Crystal	System	Method	Remark	Result
α-cristobalite SiO₂(101) slab with 4.9 single Si–OH groups per square nanometer of surface	reaction Zr-O-H* + SiMe3(NMe2) → Zr-O-SiMe3* + HNMe2 (next cycle's ligand exchange; following O-H* + ZrCl4 → O-ZrCl3* + HCl and then O-ZrCl3* + H2O → O-ZrCl2(OH)* + HCl and then O-ZrCl2(OH)* + H2O → O-ZrCl(OH)2* + HCl and then O-ZrCl(OH)2* + H2O → O-Zr(OH)3* + HCl; the grafted Zr is bonded to one O and one OH of the surface), 1.63 nm² surface cell	r²SCAN+rVV10	not checked against measurements	adsorption energy before reaction (negative if bound) -0.98 eV; reaction energy (from the separated reactants to the separated products) -0.99 eV; reaction energy (from the separated reactants to the separated products, at the best site found) -1.08 eV; reaction energy (from the separated reactants to the adsorbed products, before desorption) -1.38 eV; desorption energy of the gaseous product 0.39 eV
otherwise hydrogen-terminated Ge(110) surface	reaction BCl3(g) → BCl2* + Cl* (dissociative adsorption) at two bonded surface atoms (bare Ge and bare Ge), surface cell area 1.36 nm²	HSE06-D3(BJ)//r²SCAN+rVV10	not checked against measurements	adsorption energy before reaction (negative if bound) -0.47 eV; reaction energy (from the separated reactants to the product) -1.62 eV
hydrogen-terminated silicon (111) with one Si-H bond per top-layer atom	etch step (*Si)2SiI2 + HI(g) → (*Si)SiI3 + *SiH (HI breaking the Si-Si back bond; once the site has reacted with 1 HI), 1.15 nm² supercell	r²SCAN+rVV10	not checked against measurements	adsorption energy before reaction (negative if bound) -0.24 eV; reaction energy (from the separated reactants to the product, at the best site found) -0.28 eV